crystal; symmetry; system; functional; result
ordered SnS0.5Se0.5; -; free-standing 2D crystal; DFT (LDA); formation energy -0.31 eV/atom
TlNa2AsO4; I-42m; same cell size and shape as Na2TlPO4; LAK; hole mass (harmonic mean over directions) 1.289 m_e
Hf6VSb2; P-62m; at 3 GPa; MACE-MPA-0 (machine-learned potential); volume 20.6 Å³/atom
Mn4C2PSe; P-6m2; -; r2SCAN+rVV10; "density of states within about 0.2 eV of the Fermi level 0.448 states/eV per atom; spin polarisation near the Fermi level 8.73 %; largest spin moment on one atom 3.059 μB"